First-principles data

We ran BLYP on rhombohedral Mg4RhPd2Au (space group R-3m, no. 166) and found that its density of states within about 0.4 eV of the Fermi level is 0.366 states/eV per atom.
We ran r²SCAN on orthorhombic Ba2Ag4SnGe3 (space group Amm2, no. 38) and found that its density of states within about 0.4 eV of the Fermi level is 0.359 states/eV per atom, its shear modulus (Hill average) is 32.09 GPa, its Young's modulus (Hill average) is 81.96 GPa, its energy of mixing from BaAg2Sn2 and BaAg2Ge2 in the I4/mmm structure is 0.846 meV/atom, its Poisson's ratio (Hill average) is 0.277 and its longitudinal speed of sound in a polycrystal is 3.797 km/s.
When orthorhombic MnAg3Pt5 (space group Imm2, no. 44) is calculated with r²SCAN, the density of states within about 0.4 eV of the Fermi level is 0.684 states/eV per atom, the spin polarisation near the Fermi level is -1.40 % and the largest spin moment on one atom is 4.098 μB.
We ran r2SCAN+rVV10 on As_Ge (6-fold site) in monoclinic Ni3Ge2 (space group P2/c, no. 13) (1 in 12) and found that its density of states within about 0.4 eV of the Fermi level is 0.483 states/eV per atom.
When Bi substituting for Ge (site 1 of 3) in Ca2Zn3GaGe4 (space group C222) (1 in 12) is calculated with r2SCAN+SOC, the density of states within about 0.4 eV of the Fermi level is 0.198 states/eV per atom.
We ran HSE06 on F substituting for N (next to 2 Hf, 3 Nb and 1 Zr) in HfZrNb2N4 (space group C2/m) (6.25% F) and found that its density of states within about 0.4 eV of the Fermi level is 0.191 states/eV per atom.
When F_O (next to 2 Ti and 1 W) in tetragonal WTiO4 (space group I-4m2, no. 119) (5% F) is calculated with r²SCAN, the density of states within about 0.4 eV of the Fermi level is 0.257 states/eV per atom.
When V_Ge^{0} in triclinic Y6Ge2Se3S (space group P-1, no. 2) (36-atom cell) is calculated with r2SCAN+SOC, the density of states within about 0.4 eV of the Fermi level is 0.338 states/eV per atom.
When P substituting for N in Zr6In2N (space group Fm-3m) (1 in 4) is calculated with HSE06, the density of states within about 0.4 eV of the Fermi level is 0.719 states/eV per atom.
We ran rMS-RPBEl on Ta_Mo (8-fold site) in rhombohedral Mo6Cr7 (space group R-3m, no. 166) (1 in 24) and found that its density of states within about 0.4 eV of the Fermi level is 1.067 states/eV per atom.
When Ti_Ir^{0} in tetragonal TiIr2In (space group P4/mmm, no. 123) (32-atom cell) is calculated with SOGGA11, the density of states within about 0.4 eV of the Fermi level is 0.536 states/eV per atom.
When As_In^{0} (site 3 of 4) in monoclinic In4Al2N5As (space group Cm, no. 8) (36-atom cell) is calculated with r²SCAN, the density of states within about 0.4 eV of the Fermi level is 0.078 states/eV per atom.